First-principles data

## cubic double perovskite Ba2LuOsO6
r2SCAN shifted to the HSE06 gap results
direct optical absorption coefficient α at λ = 589 nm: 0.00 per μm
η_max of an ideal 0.5 μm thick solar cell (direct transitions only): 6.4 %

## Nb5RhIr4 (space group P4/mmm)
DFT-r2SCAN results
Rh-site Vzz: 4.26 ×10²¹ V/m²
(Vxx − Vyy)/Vzz at the Rh site: 0.00

## RbLu(SeO4)2 (space group P-3)
DFT-r2SCAN results
Rb-site Vzz: 3.37 ×10²¹ V/m²
(Vxx − Vyy)/Vzz at the Rb site: 0.00
magnitude of e²qQ/h at the Rb site: 10.9 MHz
highest Rb NQR frequency: 5.43 MHz
Lu-site Vzz: -6.75 ×10²¹ V/m²
(Vxx − Vyy)/Vzz at the Lu site: 0.00

## Ba3(AsO4)2 (space group R-3m)
DFT-r2SCAN results
elastic stiffness C11: 118 GPa
elastic stiffness C12: 52.4 GPa
elastic stiffness C13: 51.7 GPa
elastic stiffness C33: 159 GPa
elastic stiffness C44: 37.2 GPa
elastic stiffness C14: -7.2 GPa

## V3CP (space group Cmcm)
DFT-r2SCAN results
Bader partial charge averaged over V sites: 1.14 e
Bader partial charge averaged over C sites: -1.81 e
Bader partial charge averaged over P sites: -1.61 e

## MgAg4Sn (space group C2/m), recoil-free γ-ray resonance absorption by tin-119
DFT-r2SCAN results
Sn isomer shift δ (vs. CaSnO3 or SnO2): 2.10 mm/s
ΔEQ(Sn): -0.35 mm/s
Sn-site Vzz: 3.67 ×10²¹ V/m²
(Vxx − Vyy)/Vzz at the Sn site: 0.94

## MgCoF6 (space group R-3)
r2SCAN+U results
magnetic moment per atom: 0.00 μB/atom

## C13H15ClO (space group P-1)
r2SCAN+rVV10 results
E_above_hull: 155 meV per atom
cohesive energy per atom: 4.78 eV atom⁻¹
density ρ: 1.35 g/cm³

## Cu2PtO5 (space group C2/c)
r2SCAN+U results
Fermi-level DOS projected onto Cu 3d orbitals (per eV per Cu atom): 0.070
Fermi-level DOS projected onto Pt 5d orbitals (per eV per Pt atom): 0.24
Fermi-level DOS projected onto O 2p orbitals (per eV per O atom): 0.13

## HgNpVI6 (space group P312)
r2SCAN+U+rVV10 results
V-site Vzz: -0.43 ×10²¹ V/m²
(Vxx − Vyy)/Vzz at the V site: 0.00
magnitude of e²qQ/h at the V site: 0.545 MHz
highest V NQR frequency: 0.117 MHz
I-site Vzz: -21.2 ×10²¹ V/m²
(Vxx − Vyy)/Vzz at the I site: 0.27

## KCaNb2O6F (space group Imma)
r2SCAN + SOC results
r2SCAN Eg w/ SOC: 3.41 eV

## RbTl2UCl8 (space group P2/m)
r2SCAN+rVV10 results
Rb 4p PDOS per atom integrated over occupied states: 6.0
occupied Rb 4p band centre relative to the VBM: -9.37 eV
Tl 6s PDOS per atom integrated over occupied states: 1.9
occupied Tl 6s band centre relative to the VBM: -3.09 eV
Tl 6p PDOS per atom integrated over occupied states: 0.7
U 6d PDOS per atom integrated over occupied states: 2.4

## ZrPd2Pt5 (space group I4/mmm)
DFT-r2SCAN results
imaginary part of the dielectric constant due to interband transitions at 0.5 eV: 73
imaginary part of the dielectric constant due to interband transitions at 0.75 eV: 71
imaginary part of the dielectric constant due to interband transitions at 1 eV: 57
imaginary part of the dielectric constant due to interband transitions at 1.25 eV: 57
imaginary part of the dielectric constant due to interband transitions at 1.5 eV: 43
imaginary part of the dielectric constant due to interband transitions at 2 eV: 30

## SrLa4Se5 (space group I4/mmm)
r2SCAN+rVV10 results
average interband ε₂ between 800 and 2500 nm: 7.5

## Li6PaO6 (space group R-3m)
DFT-r2SCAN results
resistivity–mean free path product along the worst axis: 67.6 ×10⁻¹⁶ Ω m²
transport spin polarization Pt: -99 %

## SrAg2AlSi (space group Imm2)
DFT-r2SCAN results
resistivity–mean free path product along the worst axis: 18.5 ×10⁻¹⁶ Ω m²